First-principles data

antimony arsenide (SbAs) (space group No. 160); r2SCAN+D4; crystal density 6.30 g/cm³; E<sub>hull</sub> (compound itself excluded from the hull) -8 meV per atom; electronic DOS g(E<sub>F</sub>) 0.09 per eV per atom; vs expt.: SbAs (stibarsen, R-3m): density = 6.307 g/cm³ (calculated from X-ray cell)
LaPr2BiO4I4 (space group P4mm); r2SCAN; bulk modulus B<sub>0</sub> 24 GPa